| Formula | Case | Theory | Remark | Interaction energy ΔE_int at 0.6 Å [eV] | Interaction energy ΔE_int at 0.7 Å [eV] | Interaction energy ΔE_int at 0.8 Å [eV] | Interaction energy ΔE_int at 0.9 Å [eV] | Interaction energy ΔE_int at 1 Å [eV] | Interaction energy ΔE_int at 1.1 Å [eV] |
|---|---|---|---|---|---|---|---|---|---|
| pair of neutral Ni and Ga atoms in vacuum | lowest-energy electronic solution found, vs. two non-interacting atoms | scalar-relativistic r2SCAN | not checked against measurements | 733.3 | 432.1 | 257.5 | 154.4 | 93.72 | 56.49 |